First-principles data

Q: What does r²SCAN+SOC give for conduction electrons in monoclinic C$_{11}$H$_8$Cl$_2$N$_2$OZn (space group C2/c) (remark: The electrons are so heavy that they may hop rather than move in bands, which the calculation assumes)?
A: The maximum power factor divided by relaxation time at room temperature is 4.1 ×10¹⁰ W/(m K² s), the maximum power factor divided by relaxation time at 600 K is 4.2 ×10¹⁰ W/(m K² s) and the maximum power factor divided by relaxation time at 900 K is 3.5 ×10¹⁰ W/(m K² s).

Task: estimate the r²SCAN with HSE06 band edges result for an oxygen-on-fluorine antisite (O$_\text{F}$) in niocalite (Ca$_7$NbSi$_4$O$_{17}$F).
Answer: transition level ε(+/0) measured from the VBM 1.05 eV, transition level ε(+/0) measured down from the CBM 4.53 eV, transition level ε(0/-) measured from the VBM 1.70 eV and transition level ε(0/-) measured down from the CBM 3.89 eV

Q: What does r²SCAN give for orthorhombic SrCa$_2$Ge (space group Cmcm)?
A: The ħω_p is 0.96 eV, the rms Fermi velocity ⟨v_F²⟩^(1/2) is 2.52 ×10⁵ m/s, the figure of merit ρ$_{0λ}$ is 148 ×10⁻¹⁶ Ω m², the ħω_p,min is 0.72 eV, the ħω_p (max) is 1.09 eV and the resistivity–mean free path product along the best axis is 111 ×10⁻¹⁶ Ω m².

Task: estimate the r²SCAN+SOC result for rhombohedral LaFe$_{12}$B$_6$ (space group R-3m).
Answer: La orbital moment for magnetization along the c axis -0.012 Bohr magnetons, B orbital moment for magnetization along the c axis -0.002 Bohr magnetons, La orbital moment for magnetization along the a axis -0.019 Bohr magnetons and B orbital moment for magnetization along the a axis -0.003 Bohr magnetons

Task: estimate the r²SCAN result for trigonal ScZrPt$_2$Zn$_2$ (space group P-3m1).
Answer: Pt-site V$_{zz}$ 40.6 ×10²¹ V/m² and Pt quadrupolar asymmetry parameter η$_Q$ 0.00

Q: What does r²SCAN with HSE06 band edges give for lanthanum substituting for barium (La$_\text{Ba}$) in cubic Ba$_4$Sb$_6$O$_{19}$ (space group I23) (in the growth that favours it most) (remark: further charges may be stable)?
A: The midgap formation energy is 0.03 eV.

Task: estimate the r²SCAN result for monoclinic RuIrTe$_4$ (space group P2/m).
Answer: absolute value of eQV_zz/h at the iridium nucleus 196 MHz and highest Ir NQR frequency 104 MHz

Q: What does r²SCAN+SOC give for hole transport in monoclinic SrLa$_2$WO$_7$ (space group P2$_1$/c) (remark: The holes are so heavy that they may hop rather than move in bands, which the calculation assumes)?
A: The maximum power factor divided by relaxation time at room temperature is 7.3 ×10¹⁰ W/(m K² s), the maximum power factor divided by relaxation time at 600 K is 8.8 ×10¹⁰ W/(m K² s) and the maximum power factor divided by relaxation time at 900 K is 8.9 ×10¹⁰ W/(m K² s).